DFT results

We ran r2SCAN with HSE06 band edges on Sb on Ge's site in Ag2MgGeS4 (I-4) (in the growth that favours it most) and found that its formation energy with Fermi level at valence band top (charge +1) is -0.24 eV, its formation energy with Fermi level at valence band top (charge 0) is 1.11 eV and its formation energy with Fermi level at valence band top (charge -1) is 2.90 eV. When the Sb(Si)–Pt(Si) complex in diamond cubic Si is calculated with HSE06 (remark: another spin is within 0.1 eV), the net spin moment (charge -1) is 0 μB. We ran r2SCAN+rVV10 on the (11-20) surface of Cd5TeSe4 (P3m1) (ending in Cd5TeSe4 over Cd5TeSe4) and found that its outer atoms move out from slab middle (Te) is 0.60 Å and its outer atoms move out from slab middle (Se) is 0.08 Å. We ran r2SCAN with HSE06 band edges on S(i) in wittichenite BiCu3S3 (remark: further charges may be stable) and found that its unpaired electrons (charge 0) is 0.00, its unpaired electrons (charge -1) is 1 and its unpaired electrons (charge -2) is 0.00.